Calculated properties

[MACE-MPA-0 (machine-learned potential)] lead ruthenium niobium oxide (Pb₂RuNbO₆) (P4/mbm, no. 127): bulk modulus B_0 = 157 GPa
[DFT-PBE] W₄Mo intermetallic (Fmmm, no. 69), -1.5% biaxial strain in (100), no Poisson relaxation: average nearest-neighbor distance = 2.723 Å, minimum distance from W to its nearest neighbors = 2.720 Å, maximum distance from W to its first-shell neighbors = 2.735 Å
[DFT-PBE] sodium niobium oxide (NaNbO₃) (Amm2, no. 38): electron effective mass = 0.50 m_0
[DFT-r2SCAN] Mg2Zn3O5 (Cm), -0.5% biaxial strain in the (001) plane: maximum distance from Mg to its first-shell neighbors = 1.965 Å, strain along the (001) plane normal = 0.646 %